amorphous HfO2 with 6.7 OH per nm², reaction Hf(NMe2)4 → HfC8H24N4(H)* (in which the surface's O-H bond parts, with what it took from the surface in brackets; Hf(NMe2)4 = tetrakis(dimethylamido)hafnium) at a full inhibitor layer of hexamethyldisilazane (bound by SiMe3(NHSiMe3) + H* → SiC3H9* + SiC3H11N; 2.5 per nm²), less one molecule per cell,, 1.19 nm² cell, gas at 10 Pa / transition-state theory on optB88-vdW//r2SCAN+rVV10 (remark: not checked against measurements; a product has no bond to the surface, and might desorb; one patch of a glass that a learned potential made; the product can fall back, so it assumes a further step that takes 1 s; with estimated vibrations) / log10 of the site-normalized net reaction rate in s⁻¹ at 150 °C, with competing channels neglected -7.0 / log10 of the site-normalized net reaction rate in s⁻¹ at 250 °C, with competing channels neglected -9.5 / log10 of the site-normalized net reaction rate in s⁻¹ at 350 °C, with competing channels neglected -11.3
clean Pt(111) surface, reaction Hf(OtBu)4 → Hf(OtBu)3* + OtBu* (Hf(OtBu)4 = tetrakis(tert-butoxo)hafnium), lateral cell area 1.67 nm², under 10 Pa of gas / transition-state theory on r2SCAN+rVV10 (remark: this method missed its lab check on sticking probabilities; its electronic state is in doubt; the product can fall back, so it assumes a further step that takes 1 s; the saddle may be that of another motion; with estimated vibrations) / log10 of the site-normalized net reaction rate in s⁻¹ at 150 °C, with competing channels neglected -0.2 / log10 of the site-normalized net reaction rate in s⁻¹ at 250 °C, with competing channels neglected -0.3 / log10 of the site-normalized net reaction rate in s⁻¹ at 350 °C, with competing channels neglected -0.4 / log10 of the site-normalized net reaction rate in s⁻¹ at 450 °C, with competing channels neglected -0.4
Cu2O(100) with 5.6 bridging OH/nm² (model of native copper oxide), reaction Ru(tmm)(CO)3 → Ru(tmm)(CO)2* + CO (Ru(tmm)(CO)3 = tricarbonyl(trimethylenemethane)ruthenium) at a full inhibitor layer of (dimethylamino)trimethylsilane (bound by SiMe3(NMe2) + H* → SiC3H9* + C2H7N; 2.8 per nm²), lateral cell area 1.43 nm², under 10 Pa of gas / transition-state theory on rev-vdW-DF2//r2SCAN+rVV10 (remark: not checked against measurements; from a constrained structure, not a true saddle; the final products' energy is unknown; with estimated vibrations) / log10 of the site-normalized net reaction rate in s⁻¹ at 150 °C, with competing channels neglected -46.4 / log10 of the site-normalized net reaction rate in s⁻¹ at 250 °C, with competing channels neglected -37.8 / log10 of the site-normalized net reaction rate in s⁻¹ at 350 °C, with competing channels neglected -31.9
bare C54-TiSi2(001), reaction [CH3O]* + Ru(tmm)(CO)3 → [CH3O]Ru(tmm)(CO)2* + CO (Ru(tmm)(CO)3 = tricarbonyl(trimethylenemethane)ruthenium) at a full inhibitor layer of trimethoxy(propyl)silane (bound by Si(nPr)(OMe)3 → SiC5H13O2* + CH3O*; 1.3 per nm²), 1.57 nm² cell, gas at 10 Pa / transition-state theory on optB88-vdW//r2SCAN+rVV10 (remark: not checked against measurements; a higher saddle may lie on the way; a spectator ligand has slipped on or left its metal; an unconfirmed saddle; other bonds change too; the by-product is still bonded; the separated products may be too high; the slab has a lower form; with estimated vibrations) / log10 of the site-normalized net reaction rate in s⁻¹ at 150 °C, with competing channels neglected -11.4 / log10 of the site-normalized net reaction rate in s⁻¹ at 250 °C, with competing channels neglected -9.2 / log10 of the site-normalized net reaction rate in s⁻¹ at 350 °C, with competing channels neglected -7.6
clean Ru(0001) surface, reaction [C5H6O2]H* + HfCp(OMe)3 → [C5H6O2]Hf(C5H5)(OMe)2* + MeOH (HfCp(OMe)3 = (cyclopentadienyl)trimethoxohafnium) at a full inhibitor layer of acetylacetone (enol) (bound by Hacac → C5H7O2* + ½ H2; 2.5 per nm²), lateral cell area 1.57 nm², under 10 Pa of gas / transition-state theory on r2SCAN+rVV10 (remark: not checked against measurements; with estimated vibrations) / log10 of the site-normalized net reaction rate in s⁻¹ at 150 °C, with competing channels neglected -6.2 / log10 of the site-normalized net reaction rate in s⁻¹ at 250 °C, with competing channels neglected -6.2 / log10 of the site-normalized net reaction rate in s⁻¹ at 350 °C, with competing channels neglected -6.1
amorphous Al2O3 with 7.2 OH/nm², reaction CoCp(CO)2 → Co(CO)2* + C5H5* (CoCp(CO)2 = dicarbonyl(cyclopentadienyl)cobalt), lateral cell area 1.11 nm², under 10 Pa of gas / transition-state theory on ωB97M-V//r2SCAN+rVV10 (remark: r2SCAN+rVV10 missed its lab check on sticking probabilities; a higher saddle may lie on the way; includes a surface proton's move; one patch of a glass that a learned potential made; other bonds change too; the product can fall back, so it assumes a further step that takes 1 s; the product is barely a minimum; the saddle covers only part of the step; the slab has a lower form; with estimated vibrations) / log10 of the site-normalized net reaction rate in s⁻¹ at 150 °C, with competing channels neglected -27.2 / log10 of the site-normalized net reaction rate in s⁻¹ at 250 °C, with competing channels neglected -24.8 / log10 of the site-normalized net reaction rate in s⁻¹ at 350 °C, with competing channels neglected -23.1 / log10 of the site-normalized net reaction rate in s⁻¹ at 450 °C, with competing channels neglected -21.8
bare Cu(111), reaction Ru(dmbd)(CO)3 → Ru(CO)3* + dmbd* (Ru(dmbd)(CO)3 = tricarbonyl(2,3-dimethylbutadiene)ruthenium) at a full inhibitor layer of 3-hexyne (bound by hexyne → C6H9* + ½ H2; 2.7 per nm²), less one molecule per cell,, 1.48 nm² cell, gas at 10 Pa / transition-state theory on rev-vdW-DF2//r2SCAN+rVV10 (remark: not checked against measurements; a by-product's leaving isn't counted; an unconfirmed saddle; the inhibitors move aside, over an unknown barrier; the product can fall back, so it assumes a further step that takes 1 s; with estimated vibrations) / log10 of the site-normalized net reaction rate in s⁻¹ at 150 °C, with competing channels neglected -12.9 / log10 of the site-normalized net reaction rate in s⁻¹ at 250 °C, with competing channels neglected -11.1 / log10 of the site-normalized net reaction rate in s⁻¹ at 350 °C, with competing channels neglected -10.3
amorphous Si3N4 film surface with NH2 and NH site densities of 4.3 and 4.3 nm⁻², respectively, reaction N-H* + MoO2Cl2 → N-MoO2Cl* + HCl at a full inhibitor layer of methanesulfonic acid (bound by MeSO3H + NH2* → CH3SO3* + NH3; 3.4 per nm²), less one molecule per cell,, lateral cell area 1.16 nm², under 10 Pa of gas / transition-state theory on ωB97M-V//r2SCAN+rVV10 (remark: not checked against measurements; its edge-sharing tetrahedra may be unusually reactive; one patch of a glass that a learned potential made; the slab has a lower form; with estimated vibrations) / log10 of the site-normalized net reaction rate in s⁻¹ at 250 °C, with competing channels neglected -7.0 / log10 of the site-normalized net reaction rate in s⁻¹ at 400 °C, with competing channels neglected -5.7 / log10 of the site-normalized net reaction rate in s⁻¹ at 550 °C, with competing channels neglected -4.8
bare Mo(110), reaction MoCl5 → MoCl4* + Cl* at a full inhibitor layer of hexanethiol (bound by HexSH → C6H13* + S* + ½ H2; 2.6 per nm²), 1.54 nm² cell, gas at 10 Pa / transition-state theory on r2SCAN+rVV10 (remark: not checked against measurements; an upper limit; other bonds change too; the adsorbed precursor is ionized, so this holds only at about one per cell; the inhibitors move aside, over an unknown barrier; with estimated vibrations) / log10 of the site-normalized net reaction rate in s⁻¹ at 250 °C, with competing channels neglected 4.1 / log10 of the site-normalized net reaction rate in s⁻¹ at 400 °C, with competing channels neglected 4.1 / log10 of the site-normalized net reaction rate in s⁻¹ at 550 °C, with competing channels neglected 3.9
amorphous TiO2 with 4.1 OH/nm², reaction O-H* + Ru(tmm)(CO)3 → O-Ru(CO)3(tmm·H)* (Ru(tmm)(CO)3 = tricarbonyl(trimethylenemethane)ruthenium) at a full inhibitor layer of butylphosphonic acid (bound by BuPO3H2 + OH* → PC4H10O3* + H2O; 3.4 per nm²), less one molecule per cell,, lateral cell area 1.46 nm², under 10 Pa of gas / transition-state theory on rev-vdW-DF2//r2SCAN+rVV10 (remark: not checked against measurements; a higher saddle may lie on the way; a lower path may exist; from a constrained structure, not a true saddle; one patch of a glass that a learned potential made; the product can fall back, so it assumes a further step that takes 1 s; the reference layer relaxed to a lower form; with estimated vibrations) / log10 of the site-normalized net reaction rate in s⁻¹ at 150 °C, with competing channels neglected -29.9 / log10 of the site-normalized net reaction rate in s⁻¹ at 250 °C, with competing channels neglected -26.9 / log10 of the site-normalized net reaction rate in s⁻¹ at 350 °C, with competing channels neglected -24.8
native oxide of tungsten, modeled as amorphous WO3 with 4.1 OH per nm², reaction O-[C5H13O2Si]* + Ru(EtCp)2 → O-Ru(EtCp)* + [C5H13O2Si]EtCp (Ru(EtCp)2 = bis(ethylcyclopentadienyl)ruthenium) at a full inhibitor layer of trimethoxy(propyl)silane (bound by Si(nPr)(OMe)3 + H* → SiC5H13O2* + CH4O; 2.0 per nm²), lateral cell area 1.46 nm², under 10 Pa of gas / transition-state theory on r2SCAN+rVV10 (remark: not checked against measurements; a structure isn't fully relaxed; from a constrained structure, not a true saddle; one patch of a glass that a learned potential made; the final products' energy is unknown; with estimated vibrations) / log10 of the site-normalized net reaction rate in s⁻¹ at 150 °C, with competing channels neglected -62.8 / log10 of the site-normalized net reaction rate in s⁻¹ at 250 °C, with competing channels neglected -51.0 / log10 of the site-normalized net reaction rate in s⁻¹ at 350 °C, with competing channels neglected -43.0
bare TiN(100) surface, reaction NMe3 → C3H8N* + H* (by C-H scission, on the surface's metal atoms; NMe3 = trimethylamine), lateral cell area 1.16 nm², under 10 Pa of gas / transition-state theory on rev-vdW-DF2//r2SCAN+rVV10 (remark: this method missed its lab check on sticking probabilities; assumes that the H is carried off) / log10 of the site-normalized net reaction rate in s⁻¹ at 150 °C, with competing channels neglected -10.2 / log10 of the site-normalized net reaction rate in s⁻¹ at 250 °C, with competing channels neglected -8.3 / log10 of the site-normalized net reaction rate in s⁻¹ at 350 °C, with competing channels neglected -7.0 / log10 of the site-normalized net reaction rate in s⁻¹ at 450 °C, with competing channels neglected -6.0
hydroxylated monoclinic ZrO2(-111), with 4.5 bridging OH per nm², reaction Ru(tmm)(CO)3 → Ru(tmm)(CO)2* + CO (Ru(tmm)(CO)3 = tricarbonyl(trimethylenemethane)ruthenium) at a full inhibitor layer of acetic acid (bound by AcOH + OH* → C2H3O2* + H2O; 4.5 per nm²), 1.33 nm² cell, gas at 10 Pa / transition-state theory on rev-vdW-DF2//r2SCAN+rVV10 (remark: not checked against measurements; from a constrained structure, not a true saddle; the final products' energy is unknown; with estimated vibrations) / log10 of the site-normalized net reaction rate in s⁻¹ at 150 °C, with competing channels neglected -37.9 / log10 of the site-normalized net reaction rate in s⁻¹ at 250 °C, with competing channels neglected -30.8 / log10 of the site-normalized net reaction rate in s⁻¹ at 350 °C, with competing channels neglected -25.9
amorphous SiO2 with 4.1 OH per nm², reaction O-[C3H9Si]* + AlCl3 → O-AlCl2* + [C3H9Si]Cl at a full inhibitor layer of (dimethylamino)trimethylsilane (bound by SiMe3(NMe2) + H* → SiC3H9* + C2H7N; 2.8 per nm²), 1.45 nm² cell, gas at 10 Pa / transition-state theory on ωB97M-V//r2SCAN+rVV10 (remark: not checked against measurements; one patch of a glass that a learned potential made; the slab has a lower form; with estimated vibrations) / log10 of the site-normalized net reaction rate in s⁻¹ at 150 °C, with competing channels neglected -3.3 / log10 of the site-normalized net reaction rate in s⁻¹ at 250 °C, with competing channels neglected -2.8 / log10 of the site-normalized net reaction rate in s⁻¹ at 350 °C, with competing channels neglected -2.5
clean Co(0001) surface, reaction MoCl5 → MoCl4* + Cl*, lateral cell area 0.84 nm², under 10 Pa of gas / transition-state theory on r2SCAN+rVV10 (remark: this method missed its lab check on sticking probabilities; an upper limit; no saddle was found; the adsorbed molecule has a nearly broken bond) / log10 of the site-normalized net reaction rate in s⁻¹ at 150 °C, with competing channels neglected 4.2 / log10 of the site-normalized net reaction rate in s⁻¹ at 250 °C, with competing channels neglected 4.1 / log10 of the site-normalized net reaction rate in s⁻¹ at 350 °C, with competing channels neglected 4.1 / log10 of the site-normalized net reaction rate in s⁻¹ at 450 °C, with competing channels neglected 4.1
unpassivated, adsorbate-free p(2x2) Si0.5Ge0.5(100) with buckled surface dimers, reaction PH2(tBu) → PH2* + tBu* (PH2(tBu) = (tert-butyl)phosphine), lateral cell area 1.22 nm², under 10 Pa of gas / transition-state theory on HSE06-D3(BJ)//r2SCAN+rVV10 (remark: r2SCAN+rVV10 missed its lab check on sticking probabilities; a by-product's leaving isn't counted; a lower path may exist; one random arrangement of the alloy; with estimated vibrations) / log10 of the site-normalized net reaction rate in s⁻¹ at 150 °C, with competing channels neglected -21.5 / log10 of the site-normalized net reaction rate in s⁻¹ at 250 °C, with competing channels neglected -15.0 / log10 of the site-normalized net reaction rate in s⁻¹ at 350 °C, with competing channels neglected -10.5 / log10 of the site-normalized net reaction rate in s⁻¹ at 450 °C, with competing channels neglected -7.6